Calculated properties

- amorphous HfO2 with 6.7 OH per nm², tetrakis(dimethylamido)hafnium adsorbed on a full inhibitor layer of imidazole (bound by imidazole + OH* → C3H3N2* + H2O; 3.3 per nm²), 1.19 nm² cell, gas at 10 Pa: transition-state theory on ωB97M-V//r2SCAN+rVV10 (remark: not checked against measurements; one patch of a glass that a learned potential made; with estimated vibrations) log10 of the equilibrium fractional coverage by the intact molecule, ignoring reactions (250 °C) -2.7
- bare (0001) face of ruthenium, bis(ethylcyclopentadienyl)ruthenium adsorbed on a full inhibitor layer of (3-aminopropyl)triethoxysilane (bound by APTES → SiC9H22NO3* + ½ H2; 1.3 per nm²), 1.57 nm² supercell: r2SCAN+rVV10 shortest distance from the molecule's H to an inhibitor's H 2.11 Å, height of the precursor's Ru above the undisturbed layer's top heavy atom -0.5 Å, net Bader charge of the adsorbed molecule -0.02 e
- SiOCH, modeled as methylated amorphous SiO2 with 2.8 Si-CH3 and 1.4 OH per nm², reaction O-H* + Ru(EtCp)2 → O-Ru(EtCp)* + EtCpH (Ru(EtCp)2 = bis(ethylcyclopentadienyl)ruthenium) at a full inhibitor layer of (3-aminopropyl)triethoxysilane (bound by APTES + H* → SiC7H18NO2* + C2H6O; 0.7 per nm²), 1.45 nm² supercell: r2SCAN+rVV10 (remark: one patch of a glass that a learned potential made; the slab may have a lower form) reacting H-C distance at the transition state 1.34 Å, reacting Ru-O distance at the transition state 2.15 Å, reacting O-H distance at the transition state 1.27 Å, reacting Ru-C distance at the transition state (shortest of 5) 2.28 Å, reacting Ru-C distance at the transition state (longest of 5) 3.10 Å
- (110)-oriented Mo with a (2×1) superstructure of O in threefold hollows (one O per two surface Mo atoms), reaction MoO2Cl2 → MoOCl2* + O*, 1.12 nm² supercell, gas pressure 10 Pa: transition-state theory on rev-vdW-DF2//r2SCAN+rVV10 (remark: this method missed its lab check on sticking probabilities; a bond of the adsorbed molecule is much longer than in the gas; a higher saddle may lie on the way; the product can fall back, so it assumes a further step that takes 1 s; with estimated vibrations) log10 of the net rate per site in s⁻¹, ignoring competing reactions (150 °C) 1.6, log10 of the net rate per site in s⁻¹, ignoring competing reactions (250 °C) 1.4, log10 of the net rate per site in s⁻¹, ignoring competing reactions (350 °C) 1.2, log10 of the net rate per site in s⁻¹, ignoring competing reactions (450 °C) 0.8
- bare TiN(100) slab, reaction [C2H3O2]* + Mo(CO)6 → [C2H3O2]Mo(CO)5* + CO at a full inhibitor layer of acetic acid (bound by AcOH → C2H3O2* + ½ H2; 5.6 per nm²), less one molecule per cell,, 1.78 nm² supercell, gas pressure 10 Pa: transition-state theory on r2SCAN+rVV10 (remark: not checked against measurements; an upper limit; other bonds change too; with estimated vibrations) log10 of the reverse rate constant in s⁻¹ (250 °C) 10.2
- bare TiC(100), reaction Ru(tmm)(CO)3 → Ru(tmm)(CO)2* + CO* (Ru(tmm)(CO)3 = tricarbonyl(trimethylenemethane)ruthenium) at a full inhibitor layer of butanethiol (bound by BuSH → C4H9S* + H*; 2.5 per nm²), less one molecule per cell,, 1.21 nm² cell, gas at 10 Pa: transition-state theory on optB88-vdW//r2SCAN+rVV10 (remark: not checked against measurements; with estimated vibrations) log10 of the rate constant of the reaction from the adsorbed state in s⁻¹ (250 °C) 3.4
- bare Cu(111), reaction MoCl5 → MoCl4* + Cl* at a full inhibitor layer of acetic acid (bound by AcOH → C2H3O2* + ½ H2; 6.7 per nm²), less one molecule per cell,, 1.48 nm² cell, gas at 10 Pa: transition-state theory on optB88-vdW//r2SCAN+rVV10 (remark: not checked against measurements; from a constrained structure, not a true saddle; the adsorbed precursor is ionized, so this holds only at about one per cell; the inhibitors move aside, over an unknown barrier; the top may be a constrained point on the way into the layer; with estimated vibrations) Arrhenius activation energy of the reaction from the adsorbed state (400 °C) 0.20 eV
- bare cubic TaN(100), distorted, reaction SiMe2(NMe2)2 → SiMe2(NMe2)* + NMe2* (SiMe2(NMe2)2 = bis(dimethylamino)dimethylsilane), 1.54 nm² cell, gas at 10 Pa: transition-state theory on optB88-vdW//r2SCAN+rVV10 (remark: r2SCAN+rVV10 missed its lab check on sticking probabilities; a structure isn't fully relaxed; its electronic state is in doubt; the ideal slab's distortion is peculiar to this cell; the product can fall back, so it assumes a further step that takes 1 s) log10 of the net rate per site in s⁻¹, ignoring competing reactions (150 °C) 1.4, log10 of the net rate per site in s⁻¹, ignoring competing reactions (250 °C) 1.4, log10 of the net rate per site in s⁻¹, ignoring competing reactions (350 °C) 0.7, log10 of the net rate per site in s⁻¹, ignoring competing reactions (450 °C) -1.6